{"formula": "OH-terminated amorphous InGaZnO4 (6.9 OH nm⁻²)", "case": "surface Ga atom (bonded to 3 O, and to N of the adsorbate; 1.0 Å below the adsorbate-free surface's top heavy atom) beside the adsorbed product of the step O-H* + Ti(NMe2)4 → O-Ti(NMe2)3* + HNMe2, adsorbed at an areal density of 0.86/nm²", "xc": "r2SCAN ΔSCF on r2SCAN+rVV10 geometries", "remark": "its lab check passed, but had no case like this; one small patch, and a learned potential made the glass; the surface is metastable, as it has a lower form; the product may have lower forms", "Ga 2p3/2 CLS relative to the substrate component [eV]": 0.20, "initial-state Ga 2p3/2 chemical shift referenced to the substrate signal [eV]": 0.02, "core-hole screening contribution to the Ga 2p3/2 BE shift relative to the substrate signal [eV]": 0.18}